Compound; System; Functional; Remark; Initial-state indium 1s core-electron binding energy minus its mean value in the film without defects [eV]; Initial-state In 1s core-level binding energy shift relative to the same atom in the defect-free structure [eV]
a-InGaO (In:Ga = 1:1); "In atom (bonded to 6 O; 3.90 Å from the defect) at an O vacancy holding one H (charge -1; as H on metal; the missing O was bonded to 3 In and 1 Ga; nearest metals Ga at 1.7 Å, In at 2.0 Å, In at 2.4 Å, In at 2.7 Å and In at 2.9 Å)"; r2SCAN; "not checked against measurements; a learned potential made the glass; the structure isn't a minimum in HSE06; it may ionize in a larger cell; metals trap two of the electrons, and in HSE06 such forms are almost never as stable as charge +1; without the cell's charged background, about 0.2 eV higher per unit of positive charge; with the core hole its sign may differ"; 0.51; 0.07
amorphous In-Ga-Zn-O (In:Ga:Zn = 10:1:1); "In atom (bonded to 6 O; 3.72 Å from the defect) at an O vacancy holding two H (charge +2; as one H on metal and a hydroxyl; the missing O was bonded to 2 Ga and 1 Zn; nearest metals Ga at 1.8 Å, Zn at 1.9 Å, Ga at 2.8 Å, Ga at 3.2 Å and In at 3.5 Å)"; r2SCAN; "not checked against measurements; a learned potential made the glass; without the cell's charged background, about 0.2 eV higher per unit of positive charge; with the core hole its sign may differ"; -0.07; 0.17
amorphous InGaZnO4 (a-InGaZnO4); "In atom (with a share of the trapped electrons; neighbours O at 2.10, 2.21, 2.34 and 2.41 Å; nearest metal In at 2.98 Å; 2.09 Å from the defect) at an O vacancy with one H 4.1 Å away (charge -1; as H on metal; the missing O was bonded to 2 Ga and 1 Zn; the metals nearest to the vacant site are In at 2.0 Å, In at 2.1 Å, In at 2.4 Å, Ga at 2.8 Å and Ga at 3.5 Å)"; r2SCAN; "not checked against measurements; a learned potential made the glass; it may ionize in a larger cell; metals trap two of the electrons, and in HSE06 such forms are almost never as stable as charge +1; without the cell's charged background, about 0.2 eV higher per unit of positive charge; with the core hole its sign may differ"; -0.09; -0.17
a-InZnO (In:Zn = 2:1); "In atom (bonded to 5 O; 3.19 Å from the defect) at interstitial H (charge -1; as a hydroxyl; nearest metals Zn at 2.4 Å, In at 2.8 Å, In at 2.9 Å, In at 3.0 Å and In at 3.1 Å)"; r2SCAN; "not checked against measurements; a learned potential made the glass; metals trap two of the electrons, and in HSE06 such forms are almost never as stable as charge +1; without the cell's charged background, about 0.2 eV higher per unit of positive charge; with the core hole its sign may differ"; -0.29; 0.13
a-InGaO (In:Ga = 1:5); "In atom (bonded to 5 O; 2.66 Å from the defect) at interstitial H (charge -1; as a hydroxyl; nearest metals Ga at 2.6 Å, In at 2.7 Å, Ga at 2.8 Å, Ga at 2.9 Å and Ga at 3.2 Å)"; r2SCAN; "not checked against measurements; a learned potential made the glass; metals trap two of the electrons, and in HSE06 such forms are almost never as stable as charge +1; includes a lasting rearrangement of the glass; without the cell's charged background, about 0.2 eV higher per unit of positive charge; with the core hole its sign may differ"; 0.72; 0.31
amorphous In2O3 (a-In2O3); "In atom (bonded to 6 O; 2.72 Å from the defect) at interstitial H (charge +1; as a hydroxyl; nearest metals In at 2.4 Å, In at 2.7 Å, In at 2.8 Å, In at 2.9 Å and In at 3.7 Å)"; r2SCAN; "not checked against measurements; a learned potential made the glass; without the cell's charged background, about 0.2 eV higher per unit of positive charge; with the core hole its sign may differ"; 0.34; 0.37
amorphous In-Ga oxide (In:Ga = 1:2); "In atom (bonded to 6 O; 2.78 Å from the defect) at interstitial H (charge +1; as a hydroxyl; nearest metals Ga at 2.3 Å, Ga at 2.4 Å, In at 2.8 Å, Ga at 3.0 Å and Ga at 3.0 Å)"; r2SCAN; "not checked against measurements; a learned potential made the glass; without the cell's charged background, about 0.2 eV higher per unit of positive charge; with the core hole its sign may differ"; 0.06; 0.45
amorphous In-Ga-Zn-O (In:Ga:Zn = 5:1:6); "In atom (bonded to 6 O; 3.68 Å from the defect) at an O vacancy (charge +2; the missing O was bonded to 1 In, 1 Ga and 2 Zn; nearest metals Zn at 1.9 Å, Zn at 2.2 Å, Ga at 2.4 Å, In at 2.6 Å and Zn at 3.1 Å)"; r2SCAN; "not checked against measurements; a learned potential made the glass; without the cell's charged background, about 0.2 eV higher per unit of positive charge; with the core hole its sign may differ"; 0.05; 0.14
amorphous In-Ga-Zn-O (In:Ga:Zn = 3:1:1); "In atom (bonded to 5 O; 3.56 Å from the defect) at interstitial H (charge -1; as H on metal; nearest metals In at 1.8 Å, In at 2.0 Å, Ga at 3.2 Å, Zn at 3.3 Å and Ga at 3.5 Å)"; r2SCAN; "not checked against measurements; a learned potential made the glass; usually not the lowest form at this charge; without the cell's charged background, about 0.2 eV higher per unit of positive charge; with the core hole its sign may differ"; -0.11; -0.08
a-InZnO (In:Zn = 1:1); "In atom (neighbours O at 1.99, 2.03, 2.10 and 2.12 Å; nearest metal Zn at 2.88 Å; 2.44 Å from the defect) at an O vacancy (charge +2; the missing O was bonded to 2 In and 2 Zn; nearest metals In at 2.4 Å, In at 2.7 Å, Zn at 2.7 Å, Zn at 2.7 Å and Zn at 2.7 Å)"; r2SCAN; "not checked against measurements; a learned potential made the glass; without the cell's charged background, about 0.2 eV higher per unit of positive charge; with the core hole its sign may differ"; 0.57; 0.49
amorphous In-Ga-Zn-O (In:Ga:Zn = 2:1:1); "In atom (with a share of the trapped electrons; neighbours O at 2.12, 2.16, 2.29 and 2.34 Å; nearest metal In at 3.02 Å; 2.07 Å from the defect) at an O vacancy holding one H (charge -1; as H on metal; the missing O was bonded to 2 In and 1 Ga; nearest metals In at 2.0 Å, In at 2.1 Å, Ga at 2.1 Å, Zn at 2.7 Å and Zn at 3.2 Å)"; r2SCAN; "not checked against measurements; a learned potential made the glass; it may ionize in a larger cell; metals trap two of the electrons, and in HSE06 such forms are almost never as stable as charge +1; without the cell's charged background, about 0.2 eV higher per unit of positive charge; with the core hole its sign may differ"; 0.04; -0.08
a-InGaO (In:Ga = 2:1); "In atom (bonded to 6 O and 1 H; to 6 O without the defect; 2.43 Å from the defect) at an O vacancy holding one H (charge -1; as H on metal; the missing O was bonded to 2 In and 1 Ga; nearest metals In at 1.6 Å, Ga at 1.8 Å, In at 2.2 Å, In at 3.5 Å and In at 3.5 Å)"; r2SCAN; "not checked against measurements; a learned potential made the glass; it may ionize in a larger cell; metals trap two of the electrons, and in HSE06 such forms are almost never as stable as charge +1; without the cell's charged background, about 0.2 eV higher per unit of positive charge; with the core hole its sign may differ"; -0.09; 0.11
amorphous In-Ga-Zn-O (In:Ga:Zn = 1:3:6); "In atom (bonded to 5 O; 3.56 Å from the defect) at interstitial H (charge +1; as a hydroxyl; nearest metals Zn at 2.5 Å, Zn at 2.5 Å, Zn at 2.6 Å, Ga at 3.1 Å and In at 3.6 Å)"; r2SCAN; "not checked against measurements; a learned potential made the glass; includes a lasting rearrangement of the glass; without the cell's charged background, about 0.2 eV higher per unit of positive charge; with the core hole its sign may differ"; -0.19; 0.04
amorphous In-Ga-Zn-O (In:Ga:Zn = 3:2:1); "In atom (bonded to 5 O; to 6 O without the defect; 2.70 Å from the defect) at an O vacancy holding one H (charge -1; as H on metal; the missing O was bonded to 4 In; nearest metals In at 1.9 Å, In at 2.1 Å, In at 2.4 Å, In at 2.9 Å and Ga at 3.5 Å)"; r2SCAN; "not checked against measurements; a learned potential made the glass; it may ionize in a larger cell; metals trap two of the electrons, and in HSE06 such forms are almost never as stable as charge +1; without the cell's charged background, about 0.2 eV higher per unit of positive charge; with the core hole its sign may differ"; 0.00; 0.40
amorphous In-Ga-Zn-O (In:Ga:Zn = 2:1:3); "In atom (bonded to 6 O; 3.90 Å from the defect) at an O vacancy (charge +2; the missing O was bonded to 1 In and 3 Zn; nearest metals Zn at 1.9 Å, Zn at 2.1 Å, In at 2.5 Å, Zn at 2.6 Å and Zn at 3.1 Å)"; r2SCAN; "not checked against measurements; a learned potential made the glass; without the cell's charged background, about 0.2 eV higher per unit of positive charge; with the core hole its sign may differ"; 0.17; 0.11
a-InZnO (In:Zn = 5:1); "In atom (neighbours O at 2.02, 2.14, 2.23 and 2.36 Å; H at 1.75 Å; nearest metal In at 3.16 Å; 1.75 Å from the defect) at an O vacancy with one H 2.1 Å away (charge -1; as H on metal; the missing O was bonded to 3 In; the metals nearest to the vacant site are In at 1.7 Å, In at 1.8 Å, In at 2.2 Å, In at 3.6 Å and In at 3.9 Å)"; r2SCAN; "not checked against measurements; a learned potential made the glass; the structure isn't a minimum in HSE06; metals trap two of the electrons, and in HSE06 such forms are almost never as stable as charge +1; without the cell's charged background, about 0.2 eV higher per unit of positive charge; with the core hole its sign may differ"; 0.33; 0.70
a-InZnO (In:Zn = 1:2); "In atom (bonded to 4 O; to 5 O without the defect; 3.53 Å from the defect) at interstitial H (charge +1; as a hydroxyl; nearest metals Zn at 2.3 Å, In at 2.5 Å, In at 2.6 Å, In at 2.8 Å and In at 2.9 Å)"; r2SCAN; "not checked against measurements; a learned potential made the glass; without the cell's charged background, about 0.2 eV higher per unit of positive charge; with the core hole its sign may differ"; 0.22; 0.08
amorphous In-Ga-Zn-O (In:Ga:Zn = 1:4:1); "In atom (with a share of the trapped electrons; neighbours O at 2.25, 2.30, 2.31, 2.40 and 2.64 Å; nearest metal Zn at 3.27 Å; 2.5 Å from the defect) at an O vacancy holding one H (charge -1; as H on metal; the missing O was bonded to 1 In, 1 Ga and 1 Zn; nearest metals Zn at 2.2 Å, Ga at 2.2 Å, In at 2.5 Å, Ga at 2.8 Å and Zn at 3.1 Å)"; r2SCAN; "not checked against measurements; a learned potential made the glass; it may ionize in a larger cell; metals trap two of the electrons, and in HSE06 such forms are almost never as stable as charge +1; without the cell's charged background, about 0.2 eV higher per unit of positive charge; with the core hole its sign may differ"; -0.15; -0.43
amorphous In-Ga-Zn oxide (In:Ga:Zn = 1:2:1); "In atom (bonded to 6 O; 3.14 Å from the defect) at interstitial H (charge +1; as a hydroxyl; nearest metals Ga at 2.4 Å, Ga at 2.5 Å, Zn at 2.9 Å, In at 3.1 Å and Ga at 3.2 Å)"; r2SCAN; "not checked against measurements; a learned potential made the glass; without the cell's charged background, about 0.2 eV higher per unit of positive charge; with the core hole its sign may differ"; -0.33; -0.02
amorphous In-Ga-Zn-O (In:Ga:Zn = 4:1:1); "In atom (bonded to 6 O; 2.66 Å from the defect) at an O vacancy holding one H (charge -1; as H on metal; the missing O was bonded to 4 In; nearest metals In at 1.6 Å, In at 2.0 Å, In at 2.3 Å, In at 2.7 Å and In at 3.8 Å)"; r2SCAN; "not checked against measurements; a learned potential made the glass; it may ionize in a larger cell; metals trap two of the electrons, and in HSE06 such forms are almost never as stable as charge +1; without the cell's charged background, about 0.2 eV higher per unit of positive charge; with the core hole its sign may differ"; -0.13; -0.10
amorphous In-Ga-Zn oxide (In:Ga:Zn = 3:1:2); "In atom (bonded to 6 O; 3.62 Å from the defect) at interstitial H (charge -1; as a hydroxyl; nearest metals Zn at 2.4 Å, Zn at 2.5 Å, Ga at 2.9 Å, Ga at 3.2 Å and In at 3.3 Å)"; r2SCAN; "not checked against measurements; a learned potential made the glass; it may ionize in a larger cell; metals trap two of the electrons, and in HSE06 such forms are almost never as stable as charge +1; includes a lasting rearrangement of the glass; without the cell's charged background, about 0.2 eV higher per unit of positive charge; with the core hole its sign may differ"; -0.55; -0.08
amorphous In-Ga-Zn oxide (In:Ga:Zn = 2:3:1); "In atom (bonded to 6 O; to 5 O without the defect; 2.66 Å from the defect) at interstitial H (charge -1; as a hydroxyl; nearest metals In at 2.6 Å, In at 2.7 Å, In at 2.7 Å, In at 2.8 Å and In at 2.9 Å)"; r2SCAN; "not checked against measurements; a learned potential made the glass; it may ionize in a larger cell; metals trap two of the electrons, and in HSE06 such forms are almost never as stable as charge +1; includes a lasting rearrangement of the glass; without the cell's charged background, about 0.2 eV higher per unit of positive charge; with the core hole its sign may differ"; 0.04; -0.35
a-InZnO (In:Zn = 1:3); "In atom (with a share of the trapped electrons; neighbours O at 2.08, 2.09 and 2.17 Å; nearest metal In at 3.04 Å; 1.5 Å from the defect) at an O vacancy (charge 0; the missing O was bonded to 2 In and 2 Zn; nearest metals In at 1.5 Å, In at 2.0 Å, Zn at 2.5 Å, Zn at 2.9 Å and Zn at 3.0 Å)"; r2SCAN; "not checked against measurements; a learned potential made the glass; includes a lasting rearrangement of the glass; with the core hole its sign may differ"; 0.01; 0.36